Simulation summary

Si(100)-(2×1), with one H on each dimer atom, surface Si atom (bonded to 3 Si, and to V of the adsorbate; 0.1 Å below the adsorbate-free surface's top heavy atom) beside the adsorbed product of the step Si-H* + VOCl3 → Si-VOCl2* + HCl, coverage 0.85 per nm² by HSE06 ΔSCF on r2SCAN+rVV10 geometries (remark: its lab check passed, but had no case like this; the product may have lower forms) => BE(Si 2p3/2) relative to E<sub>vac</sub> of the surface prior to adsorption (single-line experimental calibration) 104.06 eV, Si 2p3/2 chemical shift referenced to the substrate's own Si 2p3/2 line 0.15 eV
clean (001)-oriented C54 TiSi<sub>2</sub> surface, surface Si atom (bonded to 4 Ti and Si, and to Ta of the adsorbate; 0.1 Å above the adsorbate-free surface's top heavy atom) beside intact adsorbed Ta(NtBu)(NEt2)3, 0.64 nm⁻² coverage by r2SCAN ΔSCF on r2SCAN+rVV10 geometries (remark: its lab check passed, but had no case like this; the thin slab distorts; the surface is metastable, as it has a lower form; partly dissociated, with a bond stretched by over 18%; at best metastable, as a reacted form is lower; a bond of the surface opens) => BE(Si 2p3/2) relative to the Fermi edge with single-line experimental calibration 98.59 eV, Si 2p3/2 chemical shift referenced to the substrate's own Si 2p3/2 line -0.39 eV, initial-state Si 2p3/2 chemical shift referenced to the substrate signal -0.29 eV, core-hole screening contribution to the Si 2p3/2 BE shift relative to the substrate signal -0.10 eV
SiO<sub>2</sub> (amorphous, dried, strained and exposed Si, free OH: 1.4/nm²), surface Si atom (bonded to 4 O, and to C of the adsorbate; 1.4 Å below the adsorbate-free surface's top heavy atom) beside intact adsorbed HfCp2Me2, 0.69 nm⁻² coverage by HSE06 ΔSCF on r2SCAN+rVV10 geometries (remark: its lab check passed, but had no case like this; one small patch, and a learned potential made the glass; the surface is metastable, as it has a lower form; partly dissociated, with a bond stretched by over 18%; at best metastable, as a reacted form is lower) => BE(Si 2p3/2) relative to E<sub>vac</sub> of the surface prior to adsorption (single-line experimental calibration) 108.59 eV, Si 2p3/2 chemical shift referenced to the substrate's own Si 2p3/2 line -0.26 eV
bare Si0.5Ge0.5(100), with buckled dimers (p(2×2)), Si atom (bonded to 3 C and Cl) of intact adsorbed SiMe3Cl, coverage 0.82 per nm² by r2SCAN ΔSCF on r2SCAN+rVV10 geometries (remark: its lab check passed, but had no case like this; one random arrangement of the alloy; at best metastable, as a reacted form is lower) => BE(Si 2p3/2) relative to E<sub>vac</sub> of the surface prior to adsorption (single-line experimental calibration) 106.78 eV, Si 2p3/2 chemical shift referenced to the substrate's own Si 2p3/2 line 2.57 eV, initial-state Si 2p3/2 chemical shift referenced to the substrate signal 0.92 eV, core-hole screening contribution to the Si 2p3/2 BE shift relative to the substrate signal 1.65 eV